Calculated properties

formula  space group  theory  harmonic mean of the directional hole effective masses [m₀]
BaAl2HfO6  R32  PBE  1.105